Crystal  Space group  Functional  Calculated band gap [eV]
Ga3SbS4  I4/mmm  DFT (PBE)  0.00